Formula  Symmetry  Theory  Remark  Formation enthalpy [eV/atom]
CaZrCo2  P4/mmm  DFT-PBEsol  -  -0.03
In4N3P  No. 8  PBEsol+D3  doubtful: it includes the strain energy of another functional's geometry  0.01
LaAuZn2Sn  No. 107  WC  -  -0.49
Zr5In  No. 189  DFT-PBEsol  -  -0.13
Rb2NaIrO6  No. 225  vdW-DF-cx  -  -1.29
CdHg3Sb4As4  No. 160  DFT-PBEsol  -  0.09
KAgO2  No. 15  MACE-MPA-0 (machine-learned potential)  -  -0.80
Mg2CdHgZnSe5  Cm  DFT-PBEsol  -  -0.76